DFT results

At the r²SCAN level, HfCeCa<sub>2</sub>As<sub>4</sub> in #10 shows a hole effective mass along the b axis of 0.53 m0, an effective hole mass along a direction 5° from the a axis of 0.64 m0 and a valence-band hole effective mass at an angle of 5° to the reciprocal axis c* of 1.1 m0. At the r²SCAN+rVV10 level, PuNpO<sub>6</sub> in #2 shows a [11−1] hole mass of 3.9 m0 and an effective hole mass along a direction 8° from the a axis of 24 m0. At the r²SCAN+rVV10 level, TlSbH2Cl8 in P-1 shows a hole effective mass m<sub>h</sub>* at 8° from [001] of 0.60 m0, a hole mass 8° off the bc-plane normal of 5.2 m0 and a hole effective mass at 7° from the normal to the ac plane of 22 m0. According to r²SCAN, Na2NHSO3 in Pccn has an effective hole mass along the crystallographic c axis of 10 m0, a hole effective mass along the b axis of 12 m0 and a hole mass along the a-axis of 18 m0.